Computed values

| Crystal | Symmetry | System | Method | Free-carrier plasma energy [eV] |
|---|---|---|---|---|
| Pt2AlSi3 | P-4m2 | - | r2SCAN, from the optical spectrum | 5.63 |
| RbBa3Ca12Nb16O48 | Pm | - | r2SCAN, from the optical spectrum | 3.73 |
| NaCaNb2O6 | Pmn21 | - | r2SCAN, from the optical spectrum | 3.56 |
| Hg2TeF5 | Cm | wavelength: 633, thickness: 10 | r2SCAN, from the optical spectrum | 1.88 |
| simple cubic barium bismuthate | - | - | r2SCAN, from the optical spectrum | 4.06 |
| Mg2TiWN4 | I-4m2 | - | r2SCAN, from the optical spectrum | 4.82 |
| Cu15Zn8GeS24 | P3m1 | wavelength: 555, thickness: 200 | r2SCAN, from the optical spectrum | 1.88 |
| Sr2Ag4Nb3O10 | Cmmm | - | r2SCAN+rVV10, from the optical spectrum | 3.09 |